r2SCAN ΔSCF on r2SCAN+rVV10 geometries run on pristine Ir(111), surface Ir atom (bonded to 9 Ir, and to C of the adsorbate; 0.2 Å above the adsorbate-free surface's top heavy atom; one of 2 alike) beside reacted W(CO)6 (split into C4O4W (on Ir) and 2 × CO (on Ir)), coverage 0.98 × 10¹⁴ cm⁻² (remark: its lab check passed, but had no case like this; other products may be lower) finished: core-level Ir 4f7/2 binding energy (from the Fermi level, calibrated to one measured line) = 61.01 eV, core-level Ir 4f7/2 binding-energy shift (relative to the substrate's own line) = 0.20 eV, initial-state part of the Ir 4f7/2 shift (relative to the substrate's own line) = -0.12 eV, final-state (screening) part of the Ir 4f7/2 shift (relative to the substrate's own line) = 0.32 eV